Simulation summary

We ran PBEsol on CdZn7S5Se3 in P3m1 and found that its elastic constant C13 is 43.00 GPa, its elastic constant C33 is 132.7 GPa, its elastic constant C44 is 24.15 GPa, its Poisson's ratio (Hill average) is 0.318, its longitudinal speed of sound in a polycrystal is 4.764 km/s and its transverse speed of sound in a polycrystal is 2.463 km/s.
When Mg5Sc3 in I4/mmm is calculated with PET-OMAD-S (machine-learned potential), the elastic constant C44 is 46.24 GPa, the Poisson's ratio (Hill average) is 0.324, the longitudinal speed of sound in a polycrystal is 5.313 km/s, the transverse speed of sound in a polycrystal is 2.709 km/s and the elastic Debye temperature is 320.4 K.
When beta-KrF2 in P42/mnm is calculated with rVV10, the volume is 19.6 Å³ per atom.
When MgZrPd2 in I4/mmm is calculated with PBEsol, the volume is 17.0 Å³ per atom.